Compound; Symmetry; Case; Functional; Remark; Result; experimental value
Mg3V2O8; Cmce; W substituting for V, 1 in 4; HISS; doubtful; calculated largest energy gap near the Fermi level 3.489 eV; undoped Mg3V2O8 (Cmce): optical gap 3.85 eV (fundamental absorption boundary, optical absorption)
Al2As5Ga4P; Pm, no. 6; -; DD-RSH-CAM; -; "calculated largest energy gap near the Fermi level 1.971 eV; calculated HOMO-LUMO energy gap ΔEHL 1.971 eV"; -
RaAlO6I; P312; neutral O interstitial, 27-atom cell; DD-r2SCANH; doubtful: the cell's symmetry or starting geometry may have kept it from a lower structure; "calculated largest energy gap near the Fermi level 2.861 eV; calculated HOMO-LUMO energy gap ΔEHL 2.861 eV; net spin magnetic moment per cell 2 μ_B; maximum local spin moment 1.506 μ_B"; -
epsilon-FeSi; P2_13, no. 198; -; HSE06; -; "calculated largest energy gap near the Fermi level 1.470 eV; calculated HOMO-LUMO energy gap ΔEHL 1.470 eV"; band gap 0.05 eV (B20 (ε))
AgO2Pd; P2/m, no. 10; -; HSE06; -; "calculated largest energy gap near the Fermi level 1.226 eV; calculated HOMO-LUMO energy gap ΔEHL 1.226 eV"; -
Cr3KO8; P-1, no. 2; -; HSE06; -; "calculated largest energy gap near the Fermi level 2.908 eV; calculated HOMO-LUMO energy gap ΔEHL 2.908 eV; maximum local spin moment 2.526 μ_B"; -
SiO2; P212121; -; r2SCAN; -; "calculated largest energy gap near the Fermi level 6.341 eV; calculated HOMO-LUMO energy gap ΔEHL 6.341 eV"; SiO2 (amorphous, fused silica): band gap 8.9 eV
Y2Sc4AlN7; R-3m; neutral Sc vacancy (site 2 of 2), 42-atom cell; HSE06; -; "calculated largest energy gap near the Fermi level 0.907 eV; calculated HOMO-LUMO energy gap ΔEHL 0.000 eV"; -